DFT results

With r²SCAN, we obtain for Pt at an interstitial site (Ptᵢ) in theta-Al₂O₃ (C2/m) (in the lowest-energy configuration along its migration path) (remark: a rival form or path lies close; not checked against measurements) a relaxation volume in charge state +2 with the Fermi level at the valence band maximum of 24.1 Å³ and a relaxation volume at charge +2, Fermi level at the bottom of the conduction band of 38.4 Å³. With HSE, we obtain for the Sb–Al complex (SbSi–AlSi) in diamond cubic Si (Fd3̄m) (charge-state-specific ground-state geometry) a relaxation volume ΔV_rel of the 0 charge state of 16.2 Å³, a dE_f/dε for biaxial strain in the (001) plane, tension positive, q = 0 of -125 meV/%, a lowest slope of formation energy vs. tensile strain among defect orientations, uniaxial stress along [110], charge 0 of -62 meV/% and a dE_f/dε for uniaxial stress ∥ [110] (ε > 0 in tension, q = 0, max. over orientations) of -55 meV/%.